First-principles data

the solid phase of In$_2$I$_6$ (molecular crystal, sp. gr. P21/c, Z(primitive) = 2, assumed isotypic with the Ga analogue) was studied in r2SCAN-D4//rev-vdW-DF2 (remark: the same calculation in rev-vdW-DF2 missed its lab check on differences between like compounds; melting and decomposition are ignored; the real compound may be bridged, and far less volatile), where its log10 of the vapor pressure in Pa (25 °C) equals -0.9, its log10 of the vapor pressure in Pa (150 °C) equals 4.2, its log10 of the vapor pressure in Pa (200 °C) equals 5.5, its log10 of the vapor pressure in Pa (250 °C) equals 6.5 and its sublimation temperature at a vapor pressure of 1 Torr equals 361 K. An O atom (bonded to 4 In at 2.10 to 2.20 Å) in a-InZnO (In:Zn = 2:1) (pristine structure from quench run 1) was studied in LAK on r2SCAN geometries (remark: such values missed their lab check; a learned potential made the glass), where its quadrupole coupling C_Q of ¹⁷O equals -2.15 MHz. The reaction O-W(NtBu)2(NMe2)* + H2O → O-W(NtBu)2(OH)* + HNMe2 (co-reactant's ligand exchange; following O-H* + W(NtBu)2(NMe2)2 → O-W(NtBu)2(NMe2)* + HNMe2; the grafted W is bonded to one O and one OH of the surface) on amorphous InGaZnO$_4$ with 6.9×10¹⁴ OH/cm² (1.16 nm² supercell) was studied in r2SCAN+rVV10 (remark: one patch of a glass that a learned potential made), where its zero-point correction to the activation barrier (from the adsorbed state) equals -0.07 eV, its zero-point correction to the transition-state energy (relative to the separated reactants) equals 0.04 eV, its zero-point correction to the adsorption energy before reaction equals 0.11 eV and its zero-point correction to the reaction energy (from the separated reactants to the separated products) equals 0.08 eV. Within transition-state theory on r2SCAN-D4//PBE0-D3(BJ) with Lindemann falloff, the gas-phase reaction SiCl3OC(CH3)(CHC(CH3)(O)) → CH3CCC(CH3)O + SiCl3OH (remark: the same calculation in ωB97M-V missed its lab check on main-group rates) is found to have a log10 of the rate constant in s⁻¹ (300 °C, in 100 Pa of N2) of -12.5. Within rev-vdW-DF2, the elementary step CHNC* + O* → CNC* + OH* on Co(0001) (remark: this method missed its lab check) is found to have an activation barrier from the separately adsorbed reactants of 1.25 eV. gaseous HiPr-amd⁺ (doublet, cation of: N,N'-diisopropylacetamidine) was studied in ωB97X-D3(BJ), where its zero-point energy equals 6.978 eV. Within harmonic transition-state theory on rev-vdW-DF2, SiCl$_3$OC(CH$_3$)(CHC(CH$_3$)(O))* → acac* + SiCl$_3$* on the Si-terminated NiSi$_2$(111) surface (acac: acetylacetonate) (remark: this method missed its lab check on barriers; only an estimate, as no saddle converged) is found to have a log10 of the backward rate constant in s⁻¹ (300 °C, per site at unit coverages) of -0.3 and a log10 of the reaction probability per collision from the gas (300 °C) of -2.2. the seventh transition state in the aqueous cleavage of the Si-N bond of Si(NH2)2F-NHSiH3 (a cluster model of silicon nitride) by H2SO4 (3 further explicit waters, etchant at 1 mol/L, its parts already together, associative path; at this point: Si-N breaks) was studied in B3LYP-D4/C-PCM, where its Si-N distance (bond to the leaving group) equals 3.210 Å and its magnitude of the imaginary frequency equals 72 cm-1.